According to HSE06 ΔSCF on r²SCAN+rVV10 geometries, an F atom (bonded to Si; F-Si 1.59 Å; one of 2 alike) of intact adsorbed SiF4 on hydroxylated monoclinic HfO2(001) surface (7.6 bridging OH/nm²) (adsorbed at a surface density of 0.95 × 10¹⁴ per cm²) (remark: not checked against measurements) has a F 1s BE shift (reference: F attached to Si in SiF4 vapor) of -3.32 eV.